DFT results

HfSnWSe6 in P1 / r2SCAN+rVV10 / E_form: -0.83 eV atom⁻¹
MgGaAlO4 in P4_122 / r2SCAN / E_form: -2.84 eV atom⁻¹
LiAgF6 in R-3, without spin polarization / r2SCAN / E_form: -1.45 eV atom⁻¹
CsCN in R3m / SCAN / E_form: -0.38 eV atom⁻¹ [measured: CsCN (Pm-3m): formation enthalpy = -121 kJ/mol (298.15 K)]
Mg2SiO4 in Imm2 / r2SCAN / E_form: -2.83 eV atom⁻¹ [measured: Mg2SiO4 (forsterite, Pnma): formation enthalpy = -2172 kJ/mol (298 K, high-temperature solution calorimetry)]
Sc3Ir3SiP2 in P-62m / revTPSS / E_form: -1.29 eV atom⁻¹
BaInAlSi in Pmn21 / r2SCAN / E_form: -0.42 eV atom⁻¹
Zn6O5 in P-1 / r2SCAN / E_form: -1.40 eV atom⁻¹